Relaxed structures from a DFT study of these cases:
- (1-ethyl-1,4-cyclohexadiene)(ethylbenzene)ruthenium adsorbed on amorphous Ta2O5 with 4.7 OH per nm²
- the reaction O-H* + Ru(PhEt)(Et-chd) → O-Ru(PhEt)(Et-chd·H)* (Ru(PhEt)(Et-chd) = (1-ethyl-1,4-cyclohexadiene)(ethylbenzene)ruthenium) on amorphous Ta2O5 with 4.7 OH per nm²
- the reaction O-H* + Ru(PhEt)(Et-chd) → O-Ru(Et-chd)(PhEt·H)* (Ru(PhEt)(Et-chd) = (1-ethyl-1,4-cyclohexadiene)(ethylbenzene)ruthenium) on amorphous Ta2O5 with 4.7 OH per nm²
- the reaction Ru(PhEt)(Et-chd) → Ru(PhEt)* + Et-chd (Ru(PhEt)(Et-chd) = (1-ethyl-1,4-cyclohexadiene)(ethylbenzene)ruthenium) on amorphous Ta2O5 with 4.7 OH per nm²
- the reaction Ru(PhEt)(Et-chd) → RuC8H12* + C8H10* (and then C8H10 leaves to the gas; Ru(PhEt)(Et-chd) = (1-ethyl-1,4-cyclohexadiene)(ethylbenzene)ruthenium) on amorphous Ta2O5 with 4.7 OH per nm²

They can include metastable forms and reference structures, such as a clean host or a free molecule. Learned potentials proposed many of the starting structures, and made any amorphous part.

A slab (C8H24O66RuTa24), relaxed in r2SCAN+rVV10 with the first 49 atoms held:
123
Lattice="11.1278 0 0 -0.443 11.4116 0 0 0 35" pbc="T T F"
H 3.724 9.519 6
H 2.882 7.387 6.176
O 2.842 9.295 6.318
O 2.924 6.495 6.567
H 0.595 9.244 6.573
H 1.854 0.684 7.546
O 0.745 9.534 7.479
H 6.773 5.905 7.679
O 9.882 7.999 7.74
O 7.698 6.181 7.752
O 4.599 10.292 7.785
O 2.536 0.328 8.125
O 4.84 5.154 8.054
Ta 2.679 9.712 8.248
Ta 3.183 6.081 8.387
O 7.596 0.341 8.471
O 9.711 10.951 8.577
H 5.228 4.592 8.747
O 1.61 5.16 8.701
O 10.525 2.332 8.774
O 10.202 5.142 8.752
Ta 9.133 6.652 8.841
O 3.209 7.957 8.753
Ta 5.841 0.005 9.033
O 1.934 2.64 8.963
Ta 10.502 9.309 9.037
O 4.866 1.625 9.154
Ta 9.224 1.087 9.33
Ta 0.372 3.85 9.551
O 7.918 2.576 9.663
O 1.227 9.526 9.707
Ta 3.028 1.444 9.814
O 8.508 8.423 9.819
O 3.427 10.754 9.916
O -0.254 7.551 10.129
O 3.652 5.792 10.381
O 8.093 5.994 10.474
O 5.946 4.169 10.618
O 5.814 10.594 10.649
Ta 7.89 4.029 10.814
O 9.86 3.814 10.904
O 9.649 0.663 11.041
O 5.704 8.032 10.97
O 10.435 9.963 11.014
O 1.763 1.004 11.234
O 3.557 2.826 11.165
O 1.224 3.877 11.188
Ta 7.494 7.897 11.373
O 2.809 8.551 11.393
Ta 4.32 4.615 11.547
Ta 0.793 8.364 11.59
Ta 4.354 9.544 11.565
Ta -0.191 11.388 12.206
O 1.231 6.759 12.496
O 7.706 9.408 12.466
O 3.763 11.24 12.494
O -0.043 2.043 12.58
O 8.011 3.472 12.582
Ta 1.931 2.752 12.707
O 10.168 8.086 12.716
O 0.988 9.963 12.725
O 2.873 4.617 12.856
O 5.343 5.553 12.875
Ta 10.018 3.59 13
O 9.915 5.424 12.978
O 7.647 6.829 13.013
O 4.856 9.092 13.338
O 9.722 11.11 13.696
O 1.652 0.886 13.755
O 3.55 2.371 13.751
O 0.8 3.95 13.869
Ta 3.497 0.436 14.072
Ta 9.646 6.989 14.095
Ta 1.834 5.818 14.154
O 2.927 7.399 14.215
Ta 8.229 10.138 14.158
O 6.721 11.281 14.248
Ta 6.42 5.991 14.334
O 9.381 3.241 14.797
O 0.13 6.61 14.919
O 8.68 8.482 14.979
Ta 4.023 8.629 15.033
O 2.906 10.161 15.026
H 3.709 4.198 15.068
O 6.236 4.282 15.228
O 3.499 5.137 15.186
O 8.268 5.706 15.162
O 5.62 7.327 15.26
O 4.852 0.836 15.461
Ta 7.946 3.801 15.883
Ta 6.54 0.323 16.054
O 7.359 2.023 16.199
H 1.329 3.248 16.222
O 8.016 10.729 16.166
O 5.321 9.764 16.263
H 10.564 4.75 16.633
H 3.758 2.735 16.714
O 3.274 7.789 16.739
H 5.856 9.213 16.844
Ru 2.492 5.781 16.86
H 8.366 10.224 16.904
C 1.376 3.966 17.038
C 0.109 4.65 17.487
H 3.148 8.31 17.537
O 8.143 4.283 17.693
H 0.045 6.893 17.688
C 3.599 2.972 17.77
C 2.487 3.97 17.91
C 0.639 6.004 17.884
O 6.508 0.156 17.995
H 2.378 1.222 18.147
H 4.538 3.408 18.136
H 8.958 4.55 18.133
H 10.718 4.103 18.304
H 4.108 0.957 18.425
H 6.955 0.817 18.529
C 3.295 1.677 18.53
C 1.713 6.043 18.795
C 2.301 4.709 19.232
H 1.931 6.942 19.369
H 3.149 1.873 19.595
H 3.268 4.848 19.723
H 1.657 4.159 19.941
